transition-state theory on r2SCAN+rVV10 (no better than guessing on published processes) run on bare Cu(111) vs. methylated amorphous SiO2 standing in for SiOCH, σ(Si-CH3) = 2.8 nm⁻², σ(OH) = 1.4 nm⁻², initial uptake of TaCl5 after the inhibitor butanethiol (100 Pa; a layer with a one-molecule gap in each cell wherever it stays), precursor pressure of 10 Pa (remark: this method missed its lab check on sticking probabilities; first steps on ideal surfaces, not a film's selectivity; one patch of a glass that a learned potential made; the limits are for a further step that takes 1 s or no time; the slab may have a lower form; this approach missed its lab check on selectivity) finished: lower limit of log10 of the uptake rate on Cu(111) over that on SiOCH (250 °C) = -18.0, upper limit of log10 of the uptake rate on Cu(111) over that on SiOCH (250 °C) = -5.6